| formula | space group | method | E_top − E_other for CO (RPA, most favorable other site) [eV] |
|---|---|---|---|
| V4Pd2C3 (0001) | R-3m | the study of adsorption in the RPA (on RPBE's orbitals and structures) | -0.09 |